DFT results

* In4Al2NSb5 (Pm): PBEsol atomic volume 29 Å3/atom
* VZrHf₂N₄ (Pmmm): PET-OMat-S (machine-learned potential) G_Hill 125.0 GPa, Hill-averaged Young's modulus 320.6 GPa, Poisson's ratio (Hill) 0.282, polycrystalline longitudinal sound velocity 6.332 km s⁻¹, polycrystalline transverse sound velocity 3.486 km s⁻¹, Θ_D (elastic) 517.0 K
* Co₂Mn₁₃ (C2/m): PBEsol (remark: doubtful) average DOS within approximately ±0.4 eV of the Fermi level 1.303 states/eV per atom, spin polarisation near the Fermi level 11.95 %, largest on-site spin moment 1.398 μB
* FeMo₂B₂ (P4/mbm), biaxial ε_∥ = +2.4%, (110) plane: mBEEF theoretical band-gap energy 0.0 eV
* GeClBr (C2/m): LDA (remark: doubtful: it relaxed to a cell whose proportions differ from the given one's by over 8%) atomic volume 26 Å3/atom
* Mg3YTe4 (Cmmm), +3% biaxial strain in the (001) plane: optPBE-vdW average DOS within approximately ±0.2 eV of the Fermi level 0.393 states/eV per atom, strain energy E_s 12.84 meV per atom, mean biaxial stress (tension positive) 2.389 GPa
* LiH3N3C3S3Cl (R3m): PBEsol (remark: doubtful) effective mass of electrons 1.57 m_e
* Bi₂Te₂ICl (P3m1): GLLB-SC effective mass of electrons 0.27 m_e
* K2CuAuC4 (P4/mmm): PBEsol theoretical band-gap energy 1.7 eV
* PbGe2Si5 (Pmm2), +2.4% uniaxial strain along [001], other dimensions held: MS2 theoretical band-gap energy 0.2 eV
* Zr₆C₃N (C2): HSE06 average DOS within approximately ±0.2 eV of the Fermi level 0.364 states/eV per atom
* Ge₂Sn₂Se₃Te (Amm2): HISS+SOC theoretical E_g^dir 0.824 eV
* Li₂CN₂ (I4/mmm), (001) biaxial strain, ε_∥ = +1%, ε_⊥ = 0: PBEsol ε_s 5
* InMg₂SbN₄ (Pmn2₁): TASK theoretical band-gap energy 2.2 eV
* Na2AgTlF6 (R3), at 7.5 GPa: GLLB-SC (remark: doubtful: the result may have an error that comes from the set-up or the analysis) effective mass of electrons 0.65 m_e
* BaSrMgGa2Sb4 (Cm): mBEEF (remark: doubtful) average DOS within approximately ±0.2 eV of the Fermi level 0.174 states/eV per atom
* Zr₃Ba₄O₁₀ (I4/mmm): SevenNet-l3i5+D3(BJ) (machine-learned potential) K_0 132 GPa
* ZrTaNb6 (Amm2), +1.2% shear strain between [001] and [010]: TASK average DOS within approximately ±0.2 eV of the Fermi level 1.330 states/eV per atom
* GeS₂ (P3₁21): r2SCAN C13 13.66 GPa, C33 98.18 GPa, C44 21.68 GPa, Poisson's ratio (Hill) 0.280, polycrystalline longitudinal sound velocity 4.073 km s⁻¹, polycrystalline transverse sound velocity 2.250 km s⁻¹
* Sn₄Ni₃ (C2/m), -1.2% axial strain in the [100] direction: r2SCAN (remark: doubtful: the average over energy may be far from the value at the Fermi level itself, and can even change the other way) average DOS within approximately ±0.2 eV of the Fermi level 0.387 states/eV per atom
* RbGeCl₃ (Amm2): r2SCAN ΔH_f -1.5 eV atom⁻¹
* Ru₄MoHf₅ (P4/mmm): MS0 atomic volume 17 Å3/atom
* Pb₃GeSe₄ (I4/mmm), using the Pb₃SnSe₄ cell parameters: PBEsol median energy of optical transitions 2.063 eV
* Pd₃Ag₅ (P2/m): MACE-MPA-0 (machine-learned potential) (remark: without LO-TO splitting) highest Γ-point phonon frequency 168 cm^-1